Calculated properties

Within phonons at Γ and the response to a field (r2SCAN), AgMg$_2$InS$_4$ (#31) (temperature: 300, bands: hse06, carriers: holes, doping: 19) is found to have a DC dielectric constant specified in the AMSET settings of 7.4 and a ħω_po of 41 meV.